Task: estimate the HSE06+D3 result for an Y_{In} center (site 1 of 2) in epsilon-indium monoselenide (6.25% Y).
Answer: lattice constant a 4.076 Å, lattice constant c 16.74 Å, mean distance from the doped site to its 4 nearest neighbours 2.808 Å and change in volume per atom 0.061 %

Q: What does r²SCAN give for the (001) facet of VYGe [P4/nmm] (7.6 Å film)?
A: The mean distance to the nearest neighbour is 2.689 Å, the distance between the film's outermost nuclei is 5.148 Å and the shortest distance between two atoms is 2.595 Å.

Q: What does r2SCAN+SOC give for a neutral V_{Ti} center (site 2 of 4) in ZnTi8Sb2 [P-1] (33-atom cell, from the pure elements) (remark: doubtful: it includes the strain energy of another functional's geometry)?
A: The formation energy is 1.61 eV.

Task: estimate the r²SCAN result for a neutral V_{Cu} center (next to 3 Al, 10 Cu and 1 Ru) in AlCu9NiRu [P3m1] (36-atom cell, from the pure elements).
Answer: formation energy 0.84 eV

Q: What does GGA-PBEsol give for Ni2TaMg [P4/mmm]?
A: The elastic constant C13 is 72.28 GPa, the elastic constant C33 is 170.6 GPa, the elastic constant C44 is 51.72 GPa, the Poisson's ratio (Hill average) is 0.299, the longitudinal speed of sound in a polycrystal is 4.524 km/s and the transverse speed of sound in a polycrystal is 2.424 km/s.

Task: estimate the GGA-PBEsol result for a Zn_{Cu} center in CuLa3GeS7 [P6_3] (1 in 4).
Answer: computed widest gap near the Fermi level 1.729 eV and computed gap between filled and empty levels 0.000 eV
Experiment gives undoped CuLa3GeS7 (hexagonal, P63) a band gap of 2.57 eV (approximate).

Task: estimate the r2SCAN+rVV10 result for the (110) facet of BiGaPt2Zr2 [I-42d] (6.7 Å film).
Answer: surface energy 1.90 J/m²

Task: estimate the GGA-PBEsol result for the (001) facet of IrAsTe [P2_13] (6.2 Å film).
Answer: ionization potential 4.86 eV

Q: What does GGA-PBEsol give for a neutral H interstitial in Hf6PtAl2 [P-62m] (27-atom cell)?
A: The density of states within about 0.4 eV of the Fermi level is 0.763 states/eV per atom.

Q: What does TASK give for a two-dimensional structure of ZrSSe [Pmn2_1] (5 layers) (remark: doubtful: the result may owe much to the strain of another method's geometry)?
A: The ionization potential is 6.28 eV.

Task: estimate the LDA result for a neutral V_{Zn} center in ZnLiRbSe2 [I-4m2] (25-atom cell, from the pure elements) (remark: doubtful: it includes the strain energy of another functional's geometry).
Answer: formation energy 3.24 eV

Q: What does mBEEF give for an Au_{Ni} center in NiCuP [F-43m] (1 in 8)?
A: The density of states within about 0.4 eV of the Fermi level is 0.566 states/eV per atom.